First-principles data

Compound  System  Method  Remark  Energy relative to Ab Bc stacking [meV per unit cell]  Perpendicular distance between facing atomic planes of neighbouring layers [Å]
parallel bilayer of BN midway between Ab Bc and Ab Ca stacking  at -4% biaxial strain, sites lettered from the bottom, anions in capitals  DFT (LDA)  not checked against measurements  3.84  3.266